Simulation summary

| crystal | symmetry | method | surface energy [J/m2] |
|---|---|---|---|
| rhombohedral GaRh4Sc3 (01-18) | R-3m, No. 166 | r2SCAN meta-GGA | 1.8 |